Simulation summary

## La<sub>3</sub>ZnO in Cmcm, No. 63
r2SCAN+rVV10 results
volume: 25 A^3/atom

## Sr2AgAl7 in P4mm
r²SCAN results
volume: 22 A^3/atom